ordered Mg<sub>0.4</sub>Cd<sub>0.2</sub>Zn<sub>0.4</sub>Te(100) surface [I-4m2, no. 119], t<sub>film</sub> = 6.7 Å | PBEsol | specific surface energy 0.34 J/m²
Ge<sub>2</sub>Sb<sub>2</sub>SeTe<sub>4</sub>(010) surface [Cm, no. 8], t<sub>film</sub> = 11.8 Å | HSEsol (remark: doubtful: it includes the strain energy of another functional's geometry) | specific surface energy 0.11 J/m²
NpAsTe(100) surface [P4/nmm, no. 129], t<sub>film</sub> = 8.1 Å | MACE-MPA-0 (machine-learned potential) | specific surface energy 0.81 J/m²
Ta [Im-3m], (311) surface, 3.5 Å film | PET-MAD-S 1.6 (machine-learned potential) | specific surface energy 2.88 J/m²; vs expt.: Ta (bcc, Im-3m): mean surface energy 2.8 J/m²